Calculations on Pt2InSe3 (P-3m1) with r2SCAN meta-GGA yield a band centre from the Fermi level (filled shells, Se 4p) of -4.44 eV.